Calculated properties

According to B3LYP-D4/C-PCM, the aqueous cleavage of the Ge-O bond of GeF3-OSiH3 (a cluster model of SiGe's oxide) by acid hydrolysis with H3O⁺ (3 further explicit waters, etchant at 1 mol/L, associative path) (remark: this method missed its lab check) has a Gibbs free energy increase at 25 °C between the two points that define the ωB97M-V barrier of 45.4 kJ/mol. At the optB88-vdW//rev-vdW-DF2 level, the dissociation step AlH(CH3)2(ad) → AlH(CH3)(ad) + CH3(ad) on Al/Sc-terminated Al3Sc(111) precovered with 10.3 × 10¹⁴ Sc atoms/cm² (1.16 nm² of surface per periodic cell) (remark: the same calculation in rev-vdW-DF2 missed its lab check on clean surfaces' barriers; the program warned about an electronic state; it may split as it lands; further bonds break past the saddle) shows a barrier height from the adsorbed reactant to the transition state of 0.20 eV. According to PBE0-D3(BJ) on r²SCAN+rVV10 geometries, the reaction B-N + H2S → B-SH + H-N of one molecule with one B-N bond in threefold-coordinated (sp²) amorphous BN (bond selected as typical, B–N distance 1.46 Å, first shell of 3 N for the attacked B and 3 B for the leaving N, B–N–B angles involving the bond 121°, 129°) (remark: the same calculation in r2SCAN+rVV10 missed its lab check on reaction energies; the glass is a bond-switching model) has an energy of the product minus that of the free molecule plus the empty glass of 0.26 eV. At the r²SCAN+rVV10 level, a C atom (in C9H17N2Zr; bonded to H, 2 C and Zr; one of 5 alike) of the adsorbed product of the step ZrCp(NMe2)3 → Zr(C5H5)(NMe2)2* + NMe2* on TiN(100) (clean surface) (at a coverage of 0.86/nm²) (remark: the program warned about the relaxation's electronic state; the product may have lower forms) shows a d_C-H of 1.08 Å, a shortest C–C bond of 1.42 Å, a longest C-C bond distance of 1.43 Å, a d_C-Zr of 2.50 Å and a height h above the top non-H atom of the adsorbate-free slab of 3.1 Å. According to r²SCAN molecular dynamics, the recoil ejection of Hf from the surface of a-HfO2 carrying 6.7 OH nm⁻², 3.3 nm⁻² of which were then replaced by Cl (kick along the outward normal to the Hf atom, which has 5 Hf-O and 2 Hf-Cl bonds to the surface and lies 3.39 Å below the highest atom, 1.19 nm² cell at 0 K, one trajectory after a recoil of 15.57 eV, the departing fragment being the kicked atoms with any ligands that hung on them, less any that have broken away) (remark: may be off, as the trajectory didn't conserve energy well; a learned potential made the glass) has a restoring force on the departing fragment at 13.3 fs of 7.71 eV/Å, a restoring force on the departing fragment at 28.3 fs of 7.89 eV/Å, a restoring force on the departing fragment at 44.8 fs of 5.47 eV/Å, a restoring force on the departing fragment at 67.3 fs of 2.59 eV/Å, a restoring force on the departing fragment at 95.8 fs of 2.60 eV/Å and a restoring force on the departing fragment at 128.5 fs of 0.74 eV/Å. According to r²SCAN+rVV10, an O atom (in a molecule with no bond to the surface; bonded to S; one of 2 alike) of intact adsorbed MeSO3H on α-cristobalite SiO2(101) slab terminated by 2.4 Me3SiO and 2.4 OH groups per nm² of surface (at a coverage of 0.61/nm²) (remark: one of several forms of this termination) has a d_O-S of 1.43 Å and a height h above the top non-H atom of the adsorbate-free slab of 0.4 Å. At the r²SCAN with half a core hole level, an O atom (neighbours Ga at 1.86 Å (which has 4 O), Zn at 2.02 Å (4 O), Zn at 2.11 Å (4 O), Zn at 2.14 Å (4 O)) in amorphous Ga-Zn oxide (Ga:Zn = 1:5) (defect-free, quenched sample 6, 1 eV broadening, energy scale calibrated to ZnO's measured peak) (remark: not checked against measurements; a learned potential made the glass) shows a maximum cross-section σ_max of the 1st of 2 O K-edge absorption peaks of 1.54 Mb and an O K-edge XANES peak height (absolute cross section, 2nd of 2 peaks) of 0.48 Mb. At the DFT-r2SCAN level, the (110) face of orthorhombic HfSi2 (hafnium silicide) in Cmcm (C49 phase (c < a < b setting), 17.7 Å thick slab cleaved across a 0.70 Å interplanar gap, Si termination on both faces, 3.64 × 15.05 Å reconstruction, Si atom 0.49 Å beneath the topmost atom of one surface) (remark: r2SCAN probably overstates the clean faces' magnetism; may depend on the slab's thickness; the slab may have begun to change phase, so it may depend on the thickness) shows a Bader charge of -0.87 e, a nearest-neighbor Si-Si distance of 2.358 Å and a site-resolved magnetic moment of 0.00 μB. According to r²SCAN on HSE06 geometries, the nitrogen-magnesium pair (N_O–Mg_Al) in alpha-Al2O3 in R-3c (charge +1, spin 1/2, about C1 symmetry, nucleus: Mg with 5 O at 1.85 to 2.22 Å and 1 N at 2.15 Å, part of the defect, 2.15 Å from the atom with the most spin) (remark: the isotropic part lacks core polarization) has a ²⁵Mg Fermi contact term a_iso of 2.31 MHz and a b(²⁵Mg) = (A∥ − a)/2 of -0.44 MHz. According to HSE06 ΔSCF on r²SCAN+rVV10 geometries, an N atom (in C8H24N4Ta; bonded to 2 C and Ta; N-C 1.45 to 1.46 Å, N-Ta 1.96 Å; one of 2 alike) of the adsorbed product of the step Ta(NMe2)5 → Ta(NMe2)4* + NMe2* on p(2×2) asymmetric-dimer reconstruction of clean Ge(100) (at a coverage of 0.78/nm²) (remark: its lab check passed, but had no case like this; the product may have lower forms) has an EB(N 1s) (adsorbate-free surface E_vac = 0, calibrated to one experimental line) of 403.35 eV. At the LC-ωPBE-D3(BJ)/SMD//B3LYP-D4 level, the aqueous cleavage of the Ge-Ge bond of GeH(GeH3)(OH)-GeH3 (a cluster model of germanium) by F⁻ with NH4⁺ (microsolvated by 3 additional H2O, c(preassociated etchant) = 1 mol/L, direct path without an adduct) (remark: this method missed its lab check; the change with temperature is unreliable; ωB97M-V's barriers for Ge and SiGe are far above those from measured etch rates) shows a lg(k/s⁻¹) per bond from Eyring theory at 80 °C and c(preassociated etchant) = 1 mol/L of -8.7. According to LDA on r²SCAN+rVV10 geometries, a free-standing (001) slab of antipolar orthorhombic (Pbca) HfO2 with 6 cation layers (hkl with respect to a = 10.0 Å, b = 5.2 Å, c = 5.0 Å, bare surfaces, 1 La on Hf sites and 1 interstitial H per 52 Å² supercell, dopants in cation layer 2 from the surface) (remark: the same calculation in r2SCAN+rVV10 missed its lab check; includes a move of the H to the surface; includes a rearrangement of a face with the dopants in the middle) has a segregation energy E_seg relative to the centre of the film (negative if favourable) of -0.789 eV per La. At the harmonic transition-state theory on RPBE//rev-vdW-DF2 level, the reaction Rh(EtCp)(CO)2* → Rh(EtCp)(CO)* + CO* on Rh(111) precovered with 1.3 (EtCp) per nm² (1.57 nm² of surface per periodic cell) (remark: may be too fast, as any rise to the separated fragments isn't counted) shows a 200 °C forward rate constant, log10(k/s⁻¹) of 10.5, a 300 °C forward rate constant, log10(k/s⁻¹) of 10.8, a 400 °C forward rate constant, log10(k/s⁻¹) of 11.0 and a common logarithm of the reaction probability per surface collision from the gas phase at 300 °C, layer blocking not included of -0.1. According to HISS, a V_N carrying 2 extra F atoms near the Si3N4 interface with the polar faces of GaN (depth 1.4 Å in the GaN, Ga-polar (0001) face against Si3N4, interface 1) (remark: one site in one model; a lower state of another sort isn't counted; the defect moves or rebonds away from this site; not checked against measurements) has an EB (positive = exothermic binding) from 2 atomic F, same charge -1 on both sides of the reaction of 9.12 eV and an energy gained on binding 2 isolated fluorine atoms, Fermi level at the CBM of GaN of 9.12 eV. According to G0W0@ωB97X-D3(BJ)//ωB97X-D3(BJ), gaseous SiCl(NHMe) (name: chloro(methylamido)silicon) (remark: not checked against measurements) has a binding energy of occupied level 10 counted down from the HOMO, degenerate levels counted once of 22.4 eV, a binding energy of occupied level 11 counted down from the HOMO, degenerate levels counted once of 24.7 eV and a binding energy of occupied level 12 counted down from the HOMO, degenerate levels counted once of 28.0 eV. According to DFT-r2SCAN, an O vacancy holding one H (charge 0; as H on metal; the missing O was bonded to 2 Ga and 2 Zn; nearest metals Ga at 1.8 Å, Ga at 2.0 Å, Zn at 2.1 Å, Zn at 2.7 Å and Zn at 2.8 Å) in Ga-Zn-O in the amorphous phase (Ga:Zn at. ratio 2:1) (remark: not checked against measurements; a learned potential made the glass; this form is never the stable one in HSE06) has a standard deviation of the full EPR spectrum due to In, Ga and H hyperfine splittings of 119.0 mT, an rms EPR linewidth ΔB_rms (whole pattern, In, Ga and H hyperfine structure, top-contributing nucleus left out) of 10.7 mT and a spin delocalization (participation ratio, fraction of the ~170-atom cell) of 0.029. According to r²SCAN+rVV10, a single adatom of H on a one-layer-thick MoSe2 sheet has a shortest distance to an Mo atom at the most stable adsorption site of 1.86 Å, a height above the topmost atom of the clean surface at the most stable adsorption site of -1.66 Å, a QTAIM (Bader) charge at the minimum-energy site of -0.31 e and a Hirshfeld spin moment (absolute value) of the adsorbed atom at its global-minimum adsorption site of 0.01 μB. At the DFT-r2SCAN level, an O atom (bonded to 2 In and 1 Ga; 3.18 Å from the defect) at interstitial H (charge -1; as H on metal; nearest metals Zn at 1.6 Å, In at 2.4 Å, Ga at 2.9 Å, In at 3.0 Å and In at 3.0 Å) in amorphous In-Ga-Zn oxide (In:Ga:Zn = 4:1:1) (remark: not checked against measurements; a learned potential made the glass; usually not the lowest form at this charge; without the cell's charged background, about 0.2 eV higher per unit of positive charge; with the core hole its sign may differ) shows an initial-state contribution to the O 1s binding energy shift from the average over O atoms in the defect-free film of -0.45 eV and an initial-state O 1s core-level shift (CLS) from the same atom's binding energy in the pristine structure of -0.12 eV. At the B3LYP-D4/C-PCM level, the third intermediate in the aqueous cleavage of the Si-N bond of Si(NH2)F2-NHSiH3 (a cluster model of silicon nitride) by HF with HCl (3 further explicit waters, etchant at 1 mol/L, its parts already together, associative path; at this point: adduct) shows an interatomic distance r(Si-N) for the bond to the departing group of 1.929 Å, a d(Si–O) of the new bond of 1.829 Å and an angle of the new bond relative to the bond to the leaving group of 92 °. At the DFT-r2SCAN level, C_i migration in hexagonal ZrB2 (zirconium boride) in P6/mmm (on the way C takes a site of B and pushes that atom out, at the highest saddle for diffusion within the (001) plane, C next to 2 B, host B displaced off the lattice sites) shows an energy ħω of the lower of the two C modes transverse to the diffusion path (frozen lattice) of 49 meV and a ħω of C (stiffer of two modes perpendicular to the path, fixed host) of 139 meV. At the rev-vdW-DF2 level, atomic Cl on the Si-terminated NbSi2(10-12) surface (1.0 Cl atoms/nm², most stable site) (remark: a host atom moved far off its site) shows a Δz of Cl from the topmost clean-surface atoms (positive outward) of 0.57 Å, a shortest Cl–Nb distance of 2.51 Å, a shortest Cl–Si distance of 2.66 Å and a q_Bader(Cl) of -0.63 e. According to rev-vdW-DF2, an ordered monolayer of the alcohol C10H5F17O (R-OH → RO* + ½ H2, R = 1H,1H,2H,2H-perfluorodecyl) on bare Mo(110) (2.86 molecules per nm², 1 per cell) has a tail gauche bond count of 0 per cell, an average number of bonds to the surface of 3 per molecule and a mean O_ads–Mo_surf bond length of 2.21 Å. At the r²SCAN ΔSCF on r²SCAN+rVV10 geometries level, a C atom (bonded to 3 H and C; 3.5 Å above the adsorbate-free surface's top heavy atom; one of 3 alike) of intact adsorbed SiH2(NEt2)2 on beta-Si3N4 (0001) (clean surface) (at a coverage of 0.67/nm²) (remark: not checked against measurements; the surface is metastable, as it has a lower form; partly dissociated, with a bond stretched by over 18%; at best metastable, as a reacted form is lower) shows a ΔBE(C 1s) relative to the C bonded to 3 H and C in gaseous bis(diethylamino)silane of 0.60 eV, an initial-state part of the C 1s shift (relative to C bonded to 3 H and C in gaseous SiH2(NEt2)2) of 1.46 eV and a final-state (screening) part of the C 1s shift (relative to C bonded to 3 H and C in gaseous SiH2(NEt2)2) of -0.86 eV. According to TASK on r²SCAN geometries, Ce-doped α-Ga2O3 (space group R-3c), 1.56% Ce on the Ga sublattice, 6.5×10²⁰ cm⁻³ (periodically repeated neutral dopants, lattice constants fixed at the undoped r2SCAN values, no SOC) (remark: not checked against measurements; dopant states pin the Fermi level, so the carrier count is an estimate) has a Ce share of the CB edge of 0.7 % and a conduction band edge spin splitting (minority minus majority) of 0.005 eV.